Simulation summary

PbSiC (space group Imm2); r2SCAN+D3(BJ); volume 19 Å3/atom
Cu2CdTiS4 (space group I-42m); PET-MAD-S 1.6 (machine-learned potential); bulk modulus 79 GPa
NiTa (space group P4/nmm, tetragonal); DFT-HSE06; lowest optical phonon frequency at Γ (imaginary shown as negative) 146.0 cm-1
CoCuS2 (space group P2_1/m, monoclinic); B1WC; calculated band gap Eg 1.2 eV
Cu2Ca (space group Imma, orthorhombic), on the lattice of CaAu2; PET-OMat-S (machine-learned potential); lowest optical phonon frequency at Γ (imaginary shown as negative) -42.88 cm-1
In2ZnMgF6 (space group Fm-3m, cubic); DFT-PBEsol; elastic modulus C44 32.97 GPa; Poisson's ratio from the Hill-averaged bulk and shear moduli 0.326; polycrystalline longitudinal elastic wave velocity vl 4.785 km/s; polycrystalline shear wave velocity 2.431 km/s; θD^el 339.3 K
Ag5Y (space group F-43m, cubic); DFT-HSE06; lowest optical phonon frequency at Γ (imaginary shown as negative) 41.45 cm-1
Sn2CuAuPt4 (space group Amm2, orthorhombic); r2SCAN+rVV10; formation enthalpy -0.3 eV per atom
RbSbTe2 (space group R-3m, rhombohedral); DFT-r2SCAN; formation enthalpy -0.6 eV per atom
BaB2HfO6 (space group R-3); DFT-r2SCAN; lowest optical phonon frequency at Γ (imaginary shown as negative) 75.67 cm-1
HfScMg (space group P4/nmm, tetragonal); MACE-MPA-0 (machine-learned potential); lowest optical phonon frequency at Γ (imaginary shown as negative) 64.02 cm-1
GaBa2O3Br (space group P4/nmm, tetragonal); DFT-PBEsol; lowest optical phonon frequency at Γ (imaginary shown as negative) 35.32 cm-1; mean electronic dielectric constant ε∞ 4.466; directionally averaged long-wavelength refractive index 2.113; signed birefringence (nε − nω) -0.069
Bi2S2BrI (space group Pmm2, orthorhombic); r2SCAN+D4; lowest optical phonon frequency at Γ (imaginary shown as negative) -26.18 cm-1; mean electronic dielectric constant ε∞ 8.562; directionally averaged long-wavelength refractive index 2.926
NbAu2 (space group I4/mmm); DFT-HSE06; lowest optical phonon frequency at Γ (imaginary shown as negative) 81.90 cm-1
Na4LuLa3O4 (space group I4mm, tetragonal); AM05; electronic DOS in a window of about ±0.4 eV centered on the Fermi energy 0.454 states/eV per atom
TaNi2Al (space group Immm); EAM (force field); maximum zone-centre phonon frequency ω_max of the modelled cell 293.5 cm-1
Al3P2As (space group I-4m2), at 2 GPa; WC; calculated band gap Eg 1.4 eV
Ir3RbCs2S6 (space group Cm, monoclinic); TM (remark: doubtful); effective mass of electrons 0.48 m0
TiAg4Te4 (space group I-42m, tetragonal), -1.5% biaxial strain in the (110) plane; DFT-r2SCAN (remark: without LO-TO splitting); highest Γ-point phonon frequency 254 cm-1
InZr4O2Se (space group P-6m2, hexagonal); vdW-DF3-opt1; volume 17 Å3/atom
GaFe5 (space group Cmmm, orthorhombic); DFT-r2SCAN; lowest optical phonon frequency at Γ (imaginary shown as negative) 106.9 cm-1
MgZrN2 (space group R-3m); r2SCAN+rVV10; volume 11 Å3/atom
CdAg2VS4 (space group I-4); PET-OMat-S (machine-learned potential); bulk modulus 56 GPa
W3VCN (space group Imm2); DFT-r2SCAN; formation enthalpy -0.3 eV per atom
scandium nitride (ScN) (space group R3m, rhombohedral); PBE0+SOC; calculated band gap Eg 4.6 eV [lab value: ScN (Fm-3m): band gap 0.9 eV]
Ga2InSb2P (space group Cmc2_1, orthorhombic); DFT-PBEsol; volume 27 Å3/atom
Na3H2F (space group Immm, orthorhombic), at 1.5 GPa; DFT-HSE06; volume 13 Å3/atom
cadmium sulfide (CdS) (space group R3m, rhombohedral), +1.5% biaxial strain in the (0001) plane; DFT-PBEsol; total energy per atom referenced to zero strain 3.301 meV/atom; direction-averaged in-plane stress σip (positive for tension) 1.418 GPa
Zn2Mg3S3Se2 (space group R3m, rhombohedral), -1.5% uniaxial strain along [1-100]; DFT-PBEsol; calculated band gap Eg 1.9 eV
iron diantimonide (FeSb2) (space group I4/mcm, tetragonal); DFT-r2SCAN; unit-cell parameter a 6.646 angstrom; lattice constant c 5.581 angstrom; calculated density 8.066 g/cm3; mean nearest-neighbour distance 2.842 angstrom [lab value: FeSb2 (seinajokite, marcasite type, Pnnm): density 8.27 g/cm³]
Hg2Cd4TeSSe4 (space group Cm); DFT-r2SCAN; mean S–neighbor distance (4 nearest neighbors) 2.576 angstrom; mean Te–neighbor distance (4 nearest neighbors) 2.798 angstrom
Al5CuHf (space group P4/mmm, tetragonal); DFT-PBEsol; bulk resistivity at room temperature 19 micro-ohm cm